DFT results

We ran r²SCAN on the (110) surface of V2Pt3 (space group I4/mmm) (5.7 Å film) and found that its work function Φ is 5.00 eV. When a (110) film of Ru3PtGeSi3 (about 11 Å thick) is calculated with HSE, the work function Φ is 4.90 eV. We ran DFT-LDA on the (100) surface of In6GaSn2 (space group C2/m) (12.4 Å film) and found that its work function Φ is 4.31 eV. We ran DFT-LDA on the (110) surface plane of NiAlS<sub>2</sub> (space group I-42d, tetragonal) (7.3 Å thin film) and found that its work function Φ is 5.63 eV. When a film with its surfaces parallel to the (100) planes of HfNb<sub>2</sub>Si<sub>2</sub> (approximately 10 Å thick, indexed in the ordered unit cell, with Zr on the outermost Nb sites) is calculated with HSE, the work function Φ is 3.63 eV. When the (110) surface plane of ZrTi<sub>2</sub>Ru<sub>3</sub> (space group P4/mmm, tetragonal) (4.4 Å thin film) is calculated with GGA-PBEsol, the work function Φ is 4.30 eV. We ran GGA-PBEsol on the (11-20) surface of CrRu3 (space group P-6m2) (4.0 Å film) and found that its work function Φ is 4.47 eV. We ran r²SCAN on the (010) surface plane of Ag<sub>2</sub>CuAl<sub>4</sub> (space group Imm2, orthorhombic) (5.8 Å thin film) (remark: doubtful: the cell's symmetry or starting geometry may have kept it from a lower structure) and found that its work function Φ is 4.43 eV.